Simulation summary

At the r²SCAN+rVV10 on rescaled rev-vdW-DF2 geometries level, W(110) with one W atom 4.4 Å below the surface replaced by Ni (remark: the same calculation in rev-vdW-DF2 missed its lab check on pure metals) shows a substitution energy E_sub (Ni from FM bulk Ni, W to bulk W) of 1.28 eV.
According to DFT (PBEsol), the Σ5 (210)[001] symmetric tilt grain boundary in rutile SnO2 (remark: from thin grains and few k-points, so it can be tenths of an eV off; the two grains' band edges are offset, which narrows the gap; may depend on the cell's size) has a topmost occupied level with respect to the bulk VBM of -0.03 eV and a lowest unoccupied level relative to the bulk conduction band minimum of -0.04 eV.
According to r²SCAN-D4//ωB97X-D3(BJ), the gas-phase dissociative ionization e⁻ + InMe(O2CH) → InMe⁺ + O2CH + 2 e⁻ (remark: not checked against measurements) has a 0 K thermochemical threshold energy of 10.20 eV.
According to rev-vdW-DF2 on r²SCAN+rVV10 geometries, one Ta atom on free-standing monolayer 1H-MoS2 with a vacancy of one Mo and all its six S neighbours (remark: not checked against measurements; the empty opening is metastable; leaving the opening costs more) has a penetration barrier through the sheet from the landing site of 0.78 eV.
According to hybrid DFT (HSE06), C on the O site (C_{O}) in alpha-quartz silica in P3221 (charge +1, spin 1/2, about C1 symmetry, nucleus: O with 1 C at 1.38 Å and 1 Si at 1.67 Å, 1.38 Å from the atom with the most spin) (remark: this charge is never the stable one) has a local p-channel spin population (PAW-sphere projection) of 0.108 electrons.
According to ωB97M-V//ωB97X-D3(BJ), the gas-phase DI channel e⁻ + RuOCl3 → 2e⁻ + RuOCl2⁺ + Cl (remark: not checked against measurements) has a 0 K thermochemical threshold energy of 12.14 eV.
At the RPBE//rev-vdW-DF2 level, the reaction Mo(CH3C(CH2)(CH3)N)* → Mo* + CH3C(CH2)(CH3)N* on Mo(111) (remark: this method puts whole depositions too far uphill) shows a ΔrE for separately adsorbed species of 0.41 eV.
According to DFT (r2SCAN), C trapped at a vacancy of N in Ti2N in P42/mnm (C next to 6 Ti) has a closest C-Ti contact of 2.09 Å and a d(C–V_N) with the vacancy at the nearest ideal N site of 0.00 Å.
At the B2GP-PLYP-D3(BJ)//ωB97X-D3(BJ) level, the gas-phase dissociation SnMe2I → SnMeI + CH3 (remark: not checked against measurements) shows a bond strength (BDE, 0 K) of 1.30 eV.
At the hybrid DFT (HSE06) level, HfO2 (polar orthorhombic Pca2₁) doped with Sc on 12.5% of the cation sublattice and charge-balanced by vacancies on 3.12% of O sites (stress-free, one quasi-random Hf28Sc4O62 cell, single domain, axis 1 the long one and 3 along the polarization as counted from fluorite) (remark: not checked against measurements) shows an elastic stiffness C44 of 83 GPa, an elastic stiffness C55 of 73 GPa and an elastic stiffness C66 of 110 GPa.
According to ωB97M-V without VV10//ωB97X-D3(BJ), gaseous InCl(NMe3) (name: chloro(trimethylamine)indium) has a magnitude of the dipole moment of 5.15 D.
According to RPBE//rev-vdW-DF2, C2 adsorbed on Al/Ni-terminated NiAl(110) (remark: the same calculation in rev-vdW-DF2 missed its lab check) has an E_f (vs. CH4(g), H2(g)) of 4.42 eV.
According to rev-vdW-DF2, the reaction Ru(cymene)(tmm)* → Ru(cyclo[C(CH(CH3)2)CHCHC(CH2)CHCH])(tmm)* + H* on Ru(0001) precovered with 10.1 H per nm² (1.59 nm² cell, cymene: p-cymene, tmm: trimethylenemethane) (remark: this method missed its lab check on clean surfaces' barriers; the search may have missed a lower arrangement of the layer) has a transition-state energy relative to the adsorbed reactant of 0.18 eV and a TS energy shift, covered minus clean surface, gas-referenced of 0.42 eV.
According to r²SCAN+rVV10//rev-vdW-DF2, BH3(a) → BH2(a) + H(a) on the Rh(111) surface with a preadsorbed chlorine density of 4.0 atoms/nm² (1.01 nm² cell) (remark: the same calculation in rev-vdW-DF2 missed its lab check on clean surfaces' barriers; the slab's lower magnetic state isn't used) has a transition-state energy relative to the adsorbed reactant of 0.15 eV, a reverse barrier referenced to the products adsorbed separately of 0.18 eV and a TS energy shift, covered minus clean surface, gas-referenced of 0.39 eV.
According to r²SCAN ΔSCF on r²SCAN+rVV10 geometries, a C atom (bonded to 3 H and In; one of 3 alike) of gaseous trimethylindium (InMe3) (isolated molecule) (remark: its lab check passed, but lacked some of these elements) has a C 1s XPS binding energy on the vacuum scale with single-line experimental calibration of 289.35 eV, a XPS chemical shift of C 1s vs. C bonded to 4 H in CH4(g) of -1.49 eV, an initial-state part of BE(C 1s) − BE(1s of C bonded to 4 H in CH4 gas) of -0.14 eV and a screening contribution to the C 1s binding energy shift with respect to C bound to 4 H atoms in gaseous CH4 of -1.35 eV.
According to PBE0-D3(BJ) on r²SCAN+rVV10 geometries, one HCl molecule in porous organosilicate glass (SiCOH) with two methyl groups to three Si (modelled as Si27C18O45H54) (at one cell's lowest site, centred 3.01 Å from the nearest atom of the undisturbed glass, closest contact H to O 1.78 Å) (remark: not checked against measurements; the glass is a bond-switching model) has an insertion energy (from the gas phase, negative when bound) of -0.44 eV.
According to r²SCAN-D4//PBE0-D3(BJ), the gas-phase reaction [LaH3]2 → 2 LaH3 (remark: not checked against measurements) has a dissociation enthalpy (T = 298 K) of 310.2 kJ/mol.
At the DFT (r2SCAN) level, Mg at an interstitial site (Mg_{i}) in rutile germanium dioxide in P42/mnm (in the lowest form on its migration path) (remark: not checked against measurements) shows a V_rel (q = +2, EF = VBM) of 15.3 Å3 and a V_rel (q = +2, EF = CBM) of 31.7 Å3.
At the RPBE + transition-state theory with r²SCAN vibrations level, the Al adatom on Al/Hf-terminated CrB-type HfAl(001) (ideal cut) (remark: the same calculation in r2SCAN missed its lab check on pure metals' adatoms; uses lower magnetic states in which it wasn't relaxed; this ideal face wouldn't be stable in equilibrium) shows a log10 of the defect diffusion coefficient in cm²/s at 300 °C perpendicular to [100] of -14.3.
At the r²SCAN+rVV10 level, Ti at an interstitial site (Ti_{i}) in alpha-tin monoxide in P4/nmm shows a Q_Bader(Ti), q = +2 of 1.94 e and a Q_Bader(Ti), q = +1 of 1.89 e.
According to LAK on r²SCAN geometries, a Ga atom (bonded to 5 O at 1.90 to 2.02 Å) in amorphous InGaZnO4 (cooled at 3 K/ps) (defect-free, quenched sample 3) (remark: such values missed their lab check; a learned potential made the glass) has a ⁷¹Ga C_Q of -16.5 MHz.
According to r²SCAN with half a core hole, an O atom (neighbours In at 2.06 Å (which has 5 O), In at 2.10 Å (6 O), In at 2.11 Å (5 O)) in In-Ga-Zn oxide (amorphous, 10:1:1 metal atomic ratio) (defect-free, quenched sample 1, 1 eV broadening, energy scale calibrated to ZnO's measured peak) (remark: such values missed their lab check; a learned potential made the glass) has an O K-edge absorption onset at a cross section of 0.25 Mb of 531.38 eV, an E_centroid (O K-edge XAS, 528–548 eV) of 538.37 eV, an O K-edge XAS peak position (1st of 3 peaks) of 533.0 eV, an O K-edge NEXAFS peak energy (2nd peak out of 3) of 534.7 eV and an energy position of peak 3 of 3 in the O K-edge absorption spectrum of 537.8 eV.
At the transition-state theory on r²SCAN-D4//PBE0-D3(BJ) level, the gas-phase reaction WO2HF → WO2 + HF (remark: not checked against measurements; the saddle lies below the separated products; the program warned about an electronic state) shows a log10 of the first-order rate coefficient at the high-pressure limit, in s⁻¹, at 200 °C of -25.9, a log10 of the first-order rate coefficient at the high-pressure limit, in s⁻¹, at 300 °C of -18.4 and a log10 of the first-order rate coefficient at the high-pressure limit, in s⁻¹, at 400 °C of -13.2.
At the ωB97M-V//ωB97X-D3(BJ) level, the gas-phase ion-pair formation e⁻ + AlH(SH) → Al(SH)⁺ + H⁻ + e⁻ (remark: not checked against measurements) shows a 0 K thermochemical threshold energy of 9.43 eV.
According to HSE06//r²SCAN+rVV10, TiO2(110) (rutile, initially clean) + 3.5 HBr(ads) per nm² (1.15 nm² cell) (remark: sensitive to the slab's thickness) has a valence band maximum of the slab's upper half relative to vacuum of -7.68 eV and a conduction band minimum of the slab's upper half relative to vacuum of -5.29 eV.
At the RPBE level, interstitial H at the Si-terminated CoSi2(111)/Ru(0001) coincidence interface (one solute atom per 0.86 nm², matched at 7:13 surface cells, rotated by 5.2°, Ru strained by 2% and 2%) (remark: not checked against measurements; an idealized interface, with no sites tried inside the Ru) shows a segregation energy of the most favorable segregation site, with respect to an interstitial site in bulk CoSi2 (negative for binding) of -0.85 eV.
At the HSE06 + transition-state theory with a kT/h prefactor level, an O_3≡Si• defect near the interface of SiO2 on the polar faces of 4H-SiC (4.6 Å into the amorphous SiO2 from interface 1, the Si face, (0001), of 4H-SiC against SiO2, total charge +1, reaction: Si-H + H on an anion → bare Si + H2) (remark: one path at one site in one model; the bonds that change differ from those named; this method missed its lab check) shows a base-10 logarithm of the zero-point-corrected forward rate in s⁻¹ at 125 °C of -0.5, a base-10 logarithm of the zero-point-corrected forward rate in s⁻¹ at 400 °C of 5.2, a decadic logarithm of the ZPVE-corrected rate constant of the reverse reaction in s⁻¹ at 125 °C of 2.6 and a decadic logarithm of the ZPVE-corrected rate constant of the reverse reaction in s⁻¹ at 400 °C of 7.0.
According to r²SCAN+rVV10, the reaction MoO2Cl2 → MoO2Cl* + Cl* (dissociative adsorption) on bare Si(100), with buckled dimers (p(2×2)) (1.18 nm² cell) has a zero-point energy correction to the reaction energy from the separated reactants to the product of 0.04 eV.
At the r²SCAN with semicore states level, an O atom (bonded to 2 In and 2 Zn at 1.92 to 2.61 Å) in In-Ga-Zn oxide (amorphous, 5:1:3 metal atomic ratio) (defect-free, quenched sample 3) (remark: such values missed their lab check; a learned potential made the glass) shows a ¹⁷O quadrupole coupling C_Q (eQV_zz/h) of 1.96 MHz.
At the r²SCAN+rVV10 level, the 180° domain wall on (21-30) in wurtzite GaN (an IDB* with a kink every 2½ cells, whose step moves those kinks, at -3% biaxial strain across the polar axis) shows a mean bond length dav of Ga away from the domain wall of 1.915 Å, a Ga mean bond length (domain wall) of 1.906 Å and a mean bond length lav of Ga at the top of the barrier to domain-wall motion of 1.902 Å.
At the ωB97M-V//r²SCAN+rVV10 level, the reaction [C2H5O]* + HfCl4 → Cl* + [C2H5O]HfCl3 at a full inhibitor layer of ethanol (bound by EtOH + OH* → C2H5O* + H2O; 5.9 per nm²), less one molecule per cell, on a-HfO2 with an OH site density of 6.7 sites/nm² (1.19 nm² cell) (remark: not checked against measurements; one patch of a glass that a learned potential made; the separated products may be too high) shows a reaction energy between isolated reactants and isolated products of -0.47 eV.
According to harmonic transition-state theory on optB88-vdW//rev-vdW-DF2, the reaction Ta(NH2)F2* → TaF2* + NH2* on N-terminated ε-TaN(10-11) (remark: the same calculation in rev-vdW-DF2 missed its lab check on barriers) has a log10 of the forward rate coefficient in s⁻¹ at 200 °C of 7.0, a log10 of the forward rate coefficient in s⁻¹ at 300 °C of 8.0, a log10 of the forward rate coefficient in s⁻¹ at 400 °C of 8.7 and a log10 of the reverse reaction rate per site in s⁻¹ at unit coverages and 300 °C of 5.5.